Computed values

r²SCAN+U predicts that FeThI5Br (Cc) has a ρ of 4.88 g cm⁻³ and an E_compound − E_competing phases of 20 meV/atom.
r2SCAN meta-GGA gives Mn4FePt5 (P4/mmm) a ρ of 14.28 g cm⁻³, an E_compound − E_competing phases of 8 meV/atom, an energy of cohesion of 5.27 eV per atom and a Fermi-level density of states of 0.30 per eV per atom.
GGA-PBE predicts that trigonal yttrium oxysulfide has a ρ of 4.84 g cm⁻³, an E_compound − E_competing phases of -90 meV/atom and an energy of cohesion of 6.74 eV per atom. Measurements on Y2O2S (P-3m1) find a density of 4.86 g/cm³ (trigonal, 293 K).
r2SCAN meta-GGA gives Rb3AuC4 (R-3m) a ρ of 3.80 g cm⁻³, an E_compound − E_competing phases of 274 meV/atom and an energy of cohesion of 4.36 eV per atom.